Computed values

## Si-I, nearest-neighbor Sn(Si)–Al(Si) pair, global-minimum configuration found for each charge state
DFT-r2SCAN results
lowest principal value of the elastic dipole (positive if it expands the crystal) (charge 0): 4.7 eV
middle principal value of the elastic dipole (positive if it expands the crystal) (charge 0): 12.8 eV
highest principal value of the elastic dipole (positive if it expands the crystal) (charge 0): 12.8 eV

## amorphous InGaZnO4 (cooled at 3 K/ps), In atom (bonded to 5 O; 3.21 Å from the defect) at interstitial H (charge +1; as a hydroxyl; nearest metals Zn at 2.6 Å, Ga at 2.6 Å, Zn at 2.7 Å, In at 2.8 Å and In at 3.2 Å)
DFT-r2SCAN results
remark: such values missed their lab check, which had only other elements; a learned potential made the glass; includes a lasting rearrangement of the glass
quadrupole coupling C_Q of ¹¹⁵In: 189 MHz
field-gradient asymmetry η: 0.69

## bcc Mo(110) / D513 Pd2Al3(11-20) junction, sequence from the lowest layer up, 11:2 near-coincidence of surface cells, strains within 0.6%, 8° rotation between one crystal's close-packed rows and the next's
DFT-PBEsol results
remark: the same calculation in r2SCAN missed its lab check; an idealized interface
work of adhesion (between the lower Mo and the upper Pd2Al3): 3.44 J/m²

## rutile TiO2 with 1 substitutional Be_Ti and 1 interstitial Be in 16 formula units, most stable configuration found, fully relaxed, C2/m symmetry, ideal rutile axes, a ≤ b
DFT-PBEsol results
remark: the same calculation in PBEsol on the r2SCAN+rVV10 structure missed its lab check; the rutile cell is partly reconstructed; the rutile cell can't hold a distortion that may lower it
optical permittivity along a: 6.63
optical permittivity along b: 6.90
optical permittivity along c: 7.84

## the gas-phase reaction MoOCl4 + Si(OOH)(OSiH3)3 → Mo(OOSi(OSiH3)3)(OH)Cl4, second reactant: a molecular model of a hydroperoxide; surface modeled: silica
transition-state theory with Eckart tunneling on ωB97M-V//ωB97X-D3(BJ) results
remark: not checked against measurements; another of the model's groups binds in the highest saddle, which may lie too low
log10 of the rate constant in cm³ molecule⁻¹ s⁻¹ (100 °C, high-pressure limit): -31.6
log10 of the rate constant in cm³ molecule⁻¹ s⁻¹ (200 °C, high-pressure limit): -28.7
log10 of the rate constant in cm³ molecule⁻¹ s⁻¹ (300 °C, high-pressure limit): -26.8
log10 of the rate constant in cm³ molecule⁻¹ s⁻¹ (400 °C, high-pressure limit): -25.4

## non-crystalline In–Ga–Zn oxide with [In]:[Ga]:[Zn] = 1:1:2, O atom (neighbours Zn at 1.97 Å (which has 4 O), Zn at 2.00 Å (4 O), Zn at 2.01 Å (4 O), Zn at 2.03 Å (4 O)), defect-free quenched configuration #3, spectral broadening 1 eV, measured ZnO peak used as the energy calibration standard
r2SCAN with a full core hole results
remark: not checked against measurements; a learned potential made the glass
peak cross-section of the O K-edge absorption (1st of 2 peaks): 1.31 Mb
peak cross-section of the O K-edge absorption (2nd of 2 peaks): 0.51 Mb

## removal of one neutral chlorine atom from gaseous NbCl5(PH3)⁻ to leave NbCl4(PH3)⁻
ωB97M-V//ωB97X-D3(BJ) results
remark: not checked against measurements; far from the other functionals
dissociation energy at 0 K: 3.34 eV

## reaction MoOCl4* + Si* → MoOCl3* + SiCl* on Si-terminated hexagonal MoSi2(10-11)
RPBE//rev-vdW-DF2 results
activation barrier from the separately adsorbed reactants: 0.65 eV

## gaseous MoO2(N(SiH3)2)Br
ωB97X-D3(BJ) results
dipole moment: 3.27 D

## gaseous Cr(acac), name: (acetylacetonato)chromium
ωB97M-V without VV10//ωB97X-D3(BJ) results
dipole moment: 0.34 D

## (110)-twinned MnP-type NiSi with Si replaced by Mo at the twin boundary, 1.47 solute atoms/nm²
DFT-r2SCAN results
remark: not checked against measurements
segregation energy from the same sort of site in bulk NiSi (negative if bound) (most stable site): -1.30 eV

## monoclinic HfO2, P(O), q = -1, 3-fold coordinated O site, host O–Hf bond lengths 2.04–2.14 Å
DFT-r2SCAN results
remark: such values missed their lab check
initial-state O 1s binding-energy shift from the perfect crystal (one atom 2.7 Å from the defect's centre): -0.44 eV
initial-state O 1s binding-energy shift from the perfect crystal (one atom 2.8 Å from the defect's centre, the lower in value of 2 sorts there): -0.40 eV
initial-state O 1s binding-energy shift from the perfect crystal (mean over 2 atoms 2.8 Å from the defect's centre, the higher in value of 2 sorts there): -0.30 eV
initial-state O 1s binding-energy shift from the perfect crystal (one atom 2.9 Å from the defect's centre, the lower in value of 2 sorts there): -0.38 eV
initial-state O 1s binding-energy shift from the perfect crystal (one atom 2.9 Å from the defect's centre, the higher in value of 2 sorts there): -0.30 eV
initial-state O 1s binding-energy shift from the perfect crystal (one atom 3.0 Å from the defect's centre): -0.14 eV

## gaseous WF5(SMe), name: pentafluoro(methanethiolato)tungsten
binary-encounter-Bethe (BEB) theory on Hartree-Fock orbitals with an ωB97M-V threshold results
remark: not checked against measurements; Hartree-Fock's electronic state may differ from DFT's
peak total electron-impact ionization cross section: 13.2 Å²
electron energy at the peak of the ionization cross section: 102 eV

## monoclinic (P21/c) ZrO2 with Ti on 9.38% of the cation sites, stress-free, one quasi-random Zr29Ti3O64 cell
DFT (LDA) results
remark: not checked against measurements
calculated band gap (counting any defect levels): 3.00 eV

## wurtzite-type CoO(0001) surface with a bridging OH coverage of 5.7 nm⁻² (model of the native oxide of Co), reaction [C2H3O2]* + HfCl4 → Cl* + [C2H3O2]HfCl3* at a full inhibitor layer of acetic acid (bound by AcOH + OH* → C2H3O2* + H2O; 5.7 per nm²), 1.40 nm² periodic slab, gas held at 10 Pa
transition-state theory on r2SCAN+rVV10 results
remark: not checked against measurements; a higher saddle may lie on the way; an unconfirmed saddle; in the adsorbed product the ligand only bridges to the surface; the product can fall back, so it assumes a further step that takes 1 s; with estimated vibrations
log10 of the net rate per site in s⁻¹, ignoring competing reactions (150 °C): 3.0
log10 of the net rate per site in s⁻¹, ignoring competing reactions (250 °C): 1.5
log10 of the net rate per site in s⁻¹, ignoring competing reactions (350 °C): -0.7

## OH-containing amorphous SiO2 (OH/Si molar ratio 1/6, cell composition Si36O75H6), one Ne atom, in the transition state at the diffusion bottleneck of one model cell, within a ring of 7 silicon and 7 oxygen atoms, centred 2.01 Å from the nearest atom of the undistorted glass, with a closest contact of 2.16 Å between Ne and H
r2SCAN+rVV10 results
remark: the glass is a bond-switching model
Bader charge of Ne: -0.03 e
largest displacement of an atom of the glass: 0.29 Å
strain energy of the glass: 0.16 eV

## clean (111) surface of copper, reaction Ru(EtCp)2 → C14H17Ru* + H* (by C-H scission; Ru(EtCp)2 = bis(ethylcyclopentadienyl)ruthenium) at a full inhibitor layer of 2,2,6,6-tetramethyl-3,5-heptanedione (enol) (bound by Hthd → C11H19O2* + ½ H2; 1.3 per nm²), 1.48 nm² periodic slab, gas held at 10 Pa
transition-state theory on r2SCAN+rVV10 results
remark: not checked against measurements; assumes that the H is carried off; the inhibitors move aside, over an unknown barrier; with estimated vibrations
log10 of the net rate per site in s⁻¹, ignoring competing reactions (150 °C): -7.3
log10 of the net rate per site in s⁻¹, ignoring competing reactions (250 °C): -6.0
log10 of the net rate per site in s⁻¹, ignoring competing reactions (350 °C): -5.1

## Zr(NEt2)4 adsorbed on α-cristobalite SiO2(101) with 4.9 single silanols per nm², coverage 0.61 per nm², reacted: ZrC16H42N4 (with H2 from the surface, on O)
ωB97M-V//r2SCAN+rVV10 results
remark: the same calculation in r2SCAN+rVV10 missed its lab check; other products may be lower
reactive adsorption energy from the gas (negative if exothermic): -2.66 eV

## beta-Si3N4, V(N), charge +2, spin 1/2, on the N site with 3 Si at a mean 1.73 Å, about Cs symmetry, nucleus: N with 3 Si at 1.68 to 1.76 Å, 1.68 Å from the atom with the most spin, mean of 2 alike
PBEsol on HSE06 geometries results
remark: this charge is never the stable one
isotropic ¹⁴N hyperfine coupling a: 11.9 MHz
axial ¹⁴N hyperfine coupling b (A∥ = a + 2b): 2.12 MHz
quadrupole coupling eQVzz/h of ¹⁴N: -1.81 MHz
net spin on the atom (in its Voronoi cell): 0.044 electrons

## wurtzite GaN, Ir(i), total magnetization (μB): 0 for q = +1, 1 for q = 0
HISS results
remark: a lower electronic state was found; other motions may carry the capture; such barriers missed their lab check, and real ones can be far lower
Marcus capture barrier (electron capture at charge +1): 0.01 eV

## gaseous Si(CH2SiMe3)F3⁺, doublet, cation of: trifluoro(trimethylsilylmethyl)silane
ωB97X-D3(BJ) results
zero-point energy: 3.968 eV

## amorphous Ga-Zn oxide (Ga:Zn = 1:5), Zn atom (bonded to 4 O; 2.72 Å from the defect) at interstitial H (charge -1; as a hydroxyl; nearest metals Zn at 2.4 Å, Zn at 2.4 Å, Zn at 2.6 Å, Zn at 2.6 Å and Zn at 2.7 Å)
HSE06 on r2SCAN geometries results
remark: such values missed their lab check; a learned potential made the glass; metals trap two of the electrons, and in HSE06 such forms are almost never as stable as charge +1; includes a lasting rearrangement of the glass
quadrupole coupling C_Q of ⁶⁷Zn: 17.7 MHz

## gaseous GaMe2(OMe), name: methoxodimethylgallium
r2SCAN-D4//ωB97X-D3(BJ) results
remark: not checked against measurements; the ion is at best metastable
adiabatic electron affinity: 0.12 eV
anion vertical detachment energy: 0.99 eV

## gaseous GeH3(OMe), name: methoxygermane
binary-encounter-Bethe (BEB) theory on Hartree-Fock orbitals with an ωB97M-V threshold results
remark: not checked against measurements
total electron-impact ionization cross section at 12 eV: 0.196 Å²
total electron-impact ionization cross section at 15 eV: 0.979 Å²
total electron-impact ionization cross section at 20 eV: 2.81 Å²
total electron-impact ionization cross section at 30 eV: 5.72 Å²
total electron-impact ionization cross section at 50 eV: 8.08 Å²
total electron-impact ionization cross section at 70 eV: 8.59 Å²